tetragonal zirconium nickel copper silicide (ZrNiCuSi<sub>2</sub>) (I-4m2), (100) surface, 5.6 Å thick film by SCAN+rVV10 -> density of states N(E) averaged over approximately E<sub>F</sub> ± 0.2 eV 0.876 states/eV per atom
Zr2TaGe2 (P4/mbm) by DFT-r2SCAN -> density 9.198 g cm⁻³, average nearest-neighbour interatomic distance 2.656 angstrom, lattice parameter a 6.967 angstrom, c lattice constant 3.784 angstrom, mean separation ⟨d⟩ between zirconium and its 6 closest neighbors 2.804 angstrom
(010) monoclinic Y<sub>6</sub>CSe<sub>3</sub>S<sub>2</sub> surface (C2/m), 17.4 Å thick film by DFT-r2SCAN -> density of states N(E) averaged over approximately E<sub>F</sub> ± 0.2 eV 0.496 states/eV per atom
Pt4Pd4Bi (I4/mmm), (100) surface, 4.2 Å film by HISS -> computed energy gap 0.00 eV
tetragonal magnesium cadmium mercury selenide (MgCd<sub>2</sub>HgSe<sub>4</sub>) (I-42m) by DFT-HSE06 -> computed widest band gap in the vicinity of the Fermi level 1.608 eV, computed E<sub>gap</sub> (HOMO-LUMO) 1.608 eV
tetragonal titanium tungsten silicide (TiW<sub>4</sub>Si<sub>10</sub>) (I4/mmm), Cr<sub>W</sub> (site 1 of 2), doped with 12.5% chromium by DFT-r2SCAN -> lattice parameter a 3.192 angstrom, c lattice constant 39.33 angstrom, average distance from the dopant site to its 10 nearest neighbors 2.572 angstrom, change in average atomic volume -1.100 %
monoclinic niobium boride (Nb<sub>2</sub>B<sub>3</sub>) (C2/c) by DFT-r2SCAN -> lattice parameter a 3.308 angstrom, length of lattice vector b 19.49 angstrom, c lattice constant 3.128 angstrom
PdAu4Ag4 (I4/mmm), Li substituting for Ag, 1 in 12 by DFT-HSE06 -> density of states N(E) averaged over approximately E<sub>F</sub> ± 0.4 eV 0.186 states/eV per atom